antiperovskite AlLa₃N (Pm3̄m) was studied in r2SCAN, where its net spin moment equals 0.00 Bohr magnetons per atom.

BaZr(BO3)2 (R-3c) was studied in HSE06, where its net spin moment equals 0.00 Bohr magnetons per atom.

Within r2SCAN, Y₂B₄C (Pbam) is found to have a net spin moment of 0.00 Bohr magnetons per atom.

Fe2O(BO3) (P21/c) was studied in r2SCAN+U, where its net spin moment equals 0.00 Bohr magnetons per atom.

Within r2SCAN+rVV10, BeCd₃S₄ (Pmn2₁) is found to have a net spin moment of 0.00 Bohr magnetons per atom.

CdZrN2 (P3m1) was studied in r2SCAN, where its net spin moment equals 0.00 Bohr magnetons per atom.

TmTb₃ (I4/mmm) was studied in r2SCAN (remark: 4f moments left out), where its net spin moment equals 0.00 Bohr magnetons per atom.

orthorhombic Ba2SiO4 (Pnma) was studied in r2SCAN+rVV10, where its net spin moment equals 0.00 Bohr magnetons per atom.

InZn₃Y₄ (R3̄m) was studied in r2SCAN, where its net spin moment equals 0.00 Bohr magnetons per atom.

Within r2SCAN, alpha-V₂Zn₃O₈ is found to have a net spin moment of 0.00 Bohr magnetons per atom.

Within r2SCAN+rVV10, HgCuAgSiS₄ (I4̄) is found to have a net spin moment of 0.00 Bohr magnetons per atom.

La₂N₂S (C2/c) was studied in r2SCAN, where its net spin moment equals 0.00 Bohr magnetons per atom.

Within r2SCAN+rVV10, Cs3Au3P2 (R-3m) is found to have a net spin moment of 0.00 Bohr magnetons per atom.

InAgTi₄ (P4/mmm) was studied in r2SCAN (remark: the magnetic order is undecided), where its net spin moment equals 0.01 Bohr magnetons per atom.

VGaO₄ (C2/m) was studied in r2SCAN+U, where its net spin moment equals 0.00 Bohr magnetons per atom.

Within r2SCAN+rVV10, pyrite-type MgTe₂ is found to have a net spin moment of 0.00 Bohr magnetons per atom.

PrAg2Sn2 (I4/mmm) was studied in r2SCAN+rVV10 (remark: 4f moments left out), where its net spin moment equals 0.00 Bohr magnetons per atom.

Within r2SCAN0, LuNaGeO₄ (Pnma) is found to have a net spin moment of 0.00 Bohr magnetons per atom.

ZnTbPO (P4/nmm) was studied in r2SCAN (remark: 4f moments left out), where its net spin moment equals 0.00 Bohr magnetons per atom.

Within r2SCAN, Sc₄AsSe₃ (R3̄m) is found to have a net spin moment of 0.00 Bohr magnetons per atom.

Sr2Pd2Ge (Fdd2) was studied in r2SCAN+rVV10, where its net spin moment equals 0.00 Bohr magnetons per atom.

Within HSE06, ZnHg₂Te₃ (Cc) is found to have a net spin moment of 0.00 Bohr magnetons per atom.

AlSiP₃ (Pnma) was studied in r2SCANh, where its net spin moment equals 0.00 Bohr magnetons per atom.

Within r2SCAN, Ru₄Cu₃YO₁₂ (Im3̄) is found to have a net spin moment of 0.20 Bohr magnetons per atom.

ZrPbO₄ (I4₁/a) was studied in r2SCANh, where its net spin moment equals 0.00 Bohr magnetons per atom.

Within r2SCAN+U, V₃InO₉ (C2/c) is found to have a net spin moment of 0.00 Bohr magnetons per atom.

Within r2SCAN+rVV10, Tl₃SiTe₃ (P1̄) is found to have a net spin moment of 0.00 Bohr magnetons per atom.

Nb₂LiTe₄ (P3m1) was studied in r2SCAN+rVV10 (remark: the magnetic order is undecided), where its net spin moment equals 0.04 Bohr magnetons per atom.

Within PBEsol, TaAlO₄ (C2/m) is found to have a net spin moment of 0.00 Bohr magnetons per atom.

Within r2SCAN, ScMo2O6 (P42/mnm) is found to have a net spin moment of 0.33 Bohr magnetons per atom.

NaMgSb (P4/nmm) was studied in r2SCAN, where its net spin moment equals 0.00 Bohr magnetons per atom.

huntite-type TbGa₃B₄O₁₂ was studied in r2SCAN (remark: 4f moments left out), where its net spin moment equals 0.00 Bohr magnetons per atom.